- tetragonal BeB2S4 in #111: HSEsol theoretical minimum vertical gap between the valence and conduction bands 2.57 eV, D_calc 2.79 g/cm^3, signed distance to the hull of all other phases (positive above) 62 meV per atom